Calculated properties

Al2GeTe (I-42d), temperature: 300 by r2SCAN+rVV10 -> largest eigenvalue of κ_lat (r2SCAN, phonon BTE, T = 300 K) 23.45 W/(m K), isotopically pure average lattice thermal conductivity at 300 K (r2SCAN, BTE) 24.03 W/(m K), 4ph scattering rate Γ_4ph normalised by the total rate for heat-carrying modes at 300 K (BTE with r2SCAN force constants) 9.4 %, r2SCAN BTE mean free path Λ_50 at 50% thermal conductivity accumulation at 300 K 358.3 nm, phononic thermal conductivity κ_ph parallel to the crystallographic a axis at 300 K from the BTE at the r2SCAN level 23.45 W/(m K), BTE-calculated b-direction phonon thermal conductivity κ_ph at 300 K in r2SCAN 23.45 W/(m K)